Calculated properties

## vacuum-separated HfO2 (011) slab containing 5 cation planes and constructed from the nonpolar orthorhombic structure (space group Pbcn), indexed with a = 4.9 Å, b = 5.7 Å, c = 5.2 Å, no adsorbates
HSE06 on r²SCAN+rVV10 geometries results
remark: not checked against measurements; it may have no barrier to the lower form; only metastable
γ_surf (mean of both faces): 1.76 J m-2
energy difference E − Em (m: bulk monoclinic P21/c phase): 897.0 meV per cation
vacuum-level difference ΔE_vac between the two sides (absolute value): 0.00 eV

## slab model of the monoclinic ZrO2 (-111) surface (P21/c, free-standing, 6 cation layers), each surface carrying 2 added H2O per 44 Å²
r²SCAN+rVV10 results
remark: this method missed its lab check
γ_surf (mean of both faces, relative to the crystal and free H2O at 0 K): 0.32 J m-2
average adsorption energy E_ads per H2O molecule, referenced to the clean slab (negative if favourable): -1.440 eV